Computed values

P replacing S (P$_{\mathrm{S}}$) (6-fold site) in Mg$_{6}$ZrS$_{8}$ (No. 139) (1-in-16 replacement) was studied in HLE16 (remark: doubtful), where its net spin moment of the cell equals 0.999 μB and its largest spin moment on one atom equals 0.356 μB.

Within r2SCAN, a neutral Cd vacancy (site 1 of 4) in Mg2Cd4Se3Te3 (Cm) (36-atom cell) is found to have a mean outward shift of the defect site's first shell of neighbours of -0.114 Å and a largest shift of a host atom of 0.289 Å.

Hf$_{3}$MoS$_{4}$Te$_{2}$Se$_{2}$ (No. 8) was studied in r2SCAN, where its density equals 6.557 g/cm³, its mean distance to the nearest neighbour equals 2.556 Å, its lattice constant a equals 12.64 Å, its lattice constant b equals 7.542 Å, its lattice constant c equals 7.451 Å and its β of the conventional cell equals 123.3 °.

Re replacing Al (Re$_{\mathrm{Al}}$) (site 1 of 2) in CaAl$_{2}$O$_{4}$ (No. 11) (1-in-8 replacement) was studied in r2SCAN, where its lattice constant a equals 5.669 Å, its lattice constant b equals 3.800 Å, its lattice constant c equals 7.062 Å, its mean distance from the doped site to its 6 nearest neighbours equals 2.072 Å and its change in volume per atom equals 3.062 %.

Within r2SCAN, Cs$_{2}$HgClBr$_{3}$ (No. 71) is found to have a volume of 38.9 Å³ per atom.

Br replacing Se (Br$_{\mathrm{Se}}$) (site 2 of 3) in Re$_{2}$SSe$_{3}$ (No. 2) (1-in-18 replacement) was studied in rev-vdW-DF2, where its calculated widest gap near the Fermi level equals 0.940 eV and its calculated gap between filled and empty levels equals 0.000 eV.

Within r2SCAN, La$_{3}$CoAl$_{3}$Si$_{2}$ (No. 189) is found to have an energy of formation of -0.58 eV per atom.

Within PBEsol, MgCdZn$_{3}$Te$_{5}$ (No. 44) is found to have a mean electron mass of 0.09 electron masses.

A neutral Cr vacancy (V$_{\mathrm{Cr}}$) in PdCr$_{2}$Te$_{4}$ (No. 141) (28-atom simulation cell) was studied in PBEsol, where its density of states within about 0.4 eV of the Fermi level equals 0.568 states/eV per atom, its spin polarisation near the Fermi level equals 13.89 %, its net spin moment of the cell equals 17.52 μB and its largest spin moment on one atom equals 2.919 μB.

Within r2SCAN, HfZr$_{12}$Al$_{3}$ (No. 123) is found to have a lattice constant a of 4.416 Å and a lattice constant c of 17.71 Å.

Cu$_{8}$Al$_{3}$ (No. 12) was studied in SevenNet-0 (machine-learned potential), where its shear modulus (Hill average) equals 29.51 GPa, its Young's modulus (Hill average) equals 82.24 GPa and its Poisson's ratio (Hill average) equals 0.393.

The (100) surface of RbSnCl$_{3}$ (No. 11) (22.0 Å thick layer) was studied in r2SCAN, where its electron affinity equals 2.54 eV.

Within PET-OMat-S (machine-learned potential), Mg$_{2}$Sc$_{2}$MnS$_{6}$ (No. 12) is found to have a volume of 19.6 Å³ per atom.

Ru$_{2}$RhCo$_{2}$Al$_{5}$ (No. 6) was studied in optB88-vdW, where its density of states within about 0.4 eV of the Fermi level equals 0.495 states/eV per atom.

Within r2SCAN, Hf2Cu2GeSiBiSb (I2_12_12_1, #24) is found to have an energy of formation of -0.22 eV per atom.

Within vdW-DF3-opt1, the (11-20) surface of ZrTa2NbN4 (P-6m2) (7.5 Å film) is found to have a work function of 4.14 eV.

Within LDA, the (010) surface of TcP$_{3}$ (No. 62) (7.7 Å thick layer) is found to have a calculated band gap of 0.00 eV.

Zn replacing Li (Zn$_{\mathrm{Li}}$) in LiTaF$_{6}$ (No. 148) (1-in-4 replacement) was studied in r2SCAN, where its net spin moment of the cell equals 1 μB and its largest spin moment on one atom equals 0.267 μB.

Within PET-MAD-S 1.6 (machine-learned potential), a neutral Ge vacancy (site 3 of 4) in Y4Ge7 (P21) (44-atom cell, Y-rich) (remark: doubtful) is found to have a defect formation energy of -1.34 eV.

BaSn2Te3 (C2/c) was studied in HSE06, where its calculated band gap equals 1.36 eV.

Within BEEF-vdW, a neutral Zn vacancy (V$_{\mathrm{Zn}}$) (4-fold site) in Sr$_{2}$PtZn$_{3}$Ga$_{4}$ (No. 115) (30-atom simulation cell) is found to have a density of states within about 0.4 eV of the Fermi level of 0.461 states/eV per atom.

InAuZrTe3 (P21/m) was studied in PBEsol, where its volume equals 27.6 Å³ per atom.

Within PBEsol+D3, a neutral Ga vacancy (V$_{\mathrm{Ga}}$) (site 6 of 6) in Ga$_{6}$NP$_{5}$ (No. 156) (48-atom simulation cell) is found to have a calculated gap between filled and empty levels of 0.000 eV.

Within v2-sregTM, the (10$\bar{1}$1) surface of Ca$_{4}$Ga$_{2}$Al (No. 166) (13.1 Å thick layer) is found to have a density of states within about 0.2 eV of the Fermi level of 0.922 states/eV per atom.